DFT results

Within DFT-r2SCAN, ZrO2 in P42/nmc (tetragonal structure, in tension along [001], other stresses relaxed) (remark: past the first instability in r2SCAN) is found to have a length of the most stretched Zr–O bond at 5% tensile strain of 2.496 Å, a length of the most stretched Zr–O bond at 7.5% tensile strain of 2.548 Å, a length of the most stretched Zr–O bond at 10% tensile strain of 2.600 Å, a length of the most stretched Zr–O bond at 12.5% tensile strain of 2.652 Å, a length of the most stretched Zr–O bond at 15% tensile strain of 2.706 Å and a length of the most stretched Zr–O bond at 17.5% tensile strain of 2.759 Å.